DFT results

r2SCAN+rVV10 with HSE06 band edges predicts that NaI(110) deposited on AlGaAs2(112) [zincblende (110)] has a valence offset (film less substrate) of -1.56 eV and a conduction offset (film less substrate) of 1.15 eV. r2SCAN+rVV10 with HSE06 band edges gives P-3m1 MgBr2(0001) on P63/mmc InGaO3(0001) a valence offset (film less substrate) of -0.0345 eV and a conduction offset (film less substrate) of 2.13 eV. r2SCAN with HSE06 band edges predicts that the PtRh–Al2O3 interface (remark: a learned potential made the glass; doubtful) has a hole barrier of 3.34 eV. r2SCAN+rVV10 with HSE06 band edges predicts that RhSi(111)/ZnO(0001)B, coincidence cell 2 (remark: this method failed a lab check: a barrier's change between two metals on one substrate) has an electron barrier of 0.160 eV and a hole barrier of 2.36 eV. r2SCAN+rVV10 gives tetragonal MoO2(100) on top of AgInTe2(110) (remark: this method failed a lab check: work of separation) a work of separation of 0.172 J/m². r2SCAN+rVV10 with HSE06 band edges predicts that P63/mmc BN(0001) on P-62m CaAgAs(10-10) has a valence offset (film less substrate) of -3.71 eV. r2SCAN+rVV10 with HSE06 band edges predicts that BaS(100) deposited on OsSb2(110) has a valence offset (film less substrate) of -0.734 eV and a conduction offset (film less substrate) of 1.45 eV. r2SCAN+rVV10 predicts that CaAg(001) on top of BAs(111)B, coincidence cell 2 has a shortest distance across of 2.68 Å. a dielectric-dependent hybrid with spin–orbit coupling predicts that the junction between PbSnO3 and KTaO3 grown on KTaO3(001) has a hole barrier from the first layer into the second of 0.569 eV, a calculated first layer's gap of 3.18 eV and a calculated second layer's gap of 3.77 eV. r2SCAN+rVV10 predicts that P-3m1 MgO2H2(0001) on 4H SiC(0001)A has a shortest distance across of 2.44 Å. r2SCAN+rVV10 with HSE06 band edges predicts that ZnGa2O4(110) deposited on AlGaAs2(112) [zincblende (110)] has a valence offset (film less substrate) of -3.13 eV and a conduction offset (film less substrate) of -0.462 eV. r2SCAN meta-GGA gives δ-TaN a formation energy of -1.0 eV/atom. In the lab, TaN (hexagonal) shows a formation enthalpy of -251 kJ/mol (298 K). r2SCAN+rVV10 with HSE06 band edges predicts that the 2D heterostructure MoS2/WTeS (remark: this method failed a lab check: barrier for holes) has a hole barrier from the lower sheet into the upper of 0.205 eV. r2SCAN+rVV10 predicts that Pt3Ge(101) on top of BaSb2O6(11-20) (remark: this method failed a lab check: work of separation) has a work of separation of 1.59 J/m². r2SCAN+rVV10 with HSE06 band edges predicts that CaO(100) deposited on La2O2Te(101) has a valence offset (film less substrate) of -2.01 eV and a conduction offset (film less substrate) of 0.687 eV. r2SCAN+rVV10 gives Pm-3m LaPb3(111) on F-43m BAs(111)A, fit 2 (remark: this method failed a lab check: work of separation) a work of separation of 1.84 J/m². r2SCAN+rVV10 gives Tc(10-11) on top of CdF2(110) (remark: this method failed a lab check: work of separation) a work of separation of 1.57 J/m². r2SCAN+rVV10 gives monolayer SnSe on Sb(01-12) a unrelaxed work of separation of 0.456 J/m², a spacing of 3.33 Å, a work function of the contact of 4.22 eV and a change of vacuum level on adding the sheet of -0.0454 eV. r2SCAN+rVV10 predicts that Pm-3m TbHg(100) on Fm-3m CaS(100) (remark: this method failed a lab check: work of separation) has a work of separation of 1.06 J/m². r2SCAN+rVV10 predicts that ZrRu(100) on top of AlN(11-20), coincidence cell 2 has a shortest distance across of 2.08 Å and an interface dipole of -0.299 eV. r2SCAN+rVV10 gives tetragonal Sc6Ni3Bi4 intermetallic (P-4m2, No. 115) (remark: the magnetic order is undecided) a largest atomic moment of 0.44 μB, a magnetisation of 0.06 T, a size of the spin polarisation at Fermi level of 22 % and a lead of parallel spins over the best other order of 0.0 meV per magnetic atom. r2SCAN+rVV10 predicts that Y2BiO2(001) on top of WO3(001) has a shortest distance across of 2.51 Å and an interface dipole of -1.59 eV. r2SCAN+rVV10 with HSE06 band edges predicts that Ag3Sn(001)/MgSb2O6(001), coincidence cell 2 (remark: this method failed a lab check: a barrier's change between two metals on one substrate) has an electron barrier of 0.723 eV and a hole barrier of 2.55 eV. r2SCAN+rVV10 predicts that P6422 TaSi2(0001) on Pm-3m ScF3(100), fit 2 (remark: this method failed a lab check: work of separation) has a work of separation of 0.688 J/m². r2SCAN meta-GGA gives hexagonal tantalum osmium carbide (Ta4OsC3) (P63/mmc, No. 194) a strain at the best match to AlN(0001) that keeps its symmetry of 0.2 %, a smallest cell that fits AlN(0001) within 2% of 8 Å², a strain at the best simple match to AlN(0001) that keeps its symmetry of 0.2 % and a strain at the best simple match to AlN(0001) of 0.2 %. r2SCAN+rVV10 predicts that AlB2-type YSi2(10-11) on top of NiSi(001) has a work of separation of 2.20 J/m², a shortest distance across of 2.32 Å and a contact potential of -0.530 eV. r2SCAN+rVV10 gives Fm-3m CaF2(110) on Pnma CaTiO3(001) a work of separation of 1.02 J/m², a shortest distance across of 2.26 Å and an interface dipole of -0.661 eV. r2SCAN+rVV10 predicts that Ru5Si3(010) on top of InS(100) has a shortest distance across of 2.25 Å and an interface dipole of -0.903 eV. r2SCAN+rVV10 gives Fm-3m Li2Te(110) on F-43m Li2AgSb(100), fit 3 a work of separation of 0.498 J/m², a shortest distance across of 2.66 Å and an interface dipole of 0.202 eV. r2SCAN meta-GGA gives monoclinic gallium titanium oxide (Ga4Ti3O12) (C2/m, No. 12) a shear modulus of 87 GPa and a Young's modulus of 225 GPa. r2SCAN+rVV10 with HSE06 band edges gives LiF(100) deposited on Si(100), coincidence cell 3 a valence offset (film less substrate) of -5.76 eV and a conduction offset (film less substrate) of 4.97 eV. r2SCAN+rVV10 gives Sr2Nb5O9(001) on top of MgO(100) (remark: this method failed a lab check: work of separation) a work of separation of 1.98 J/m².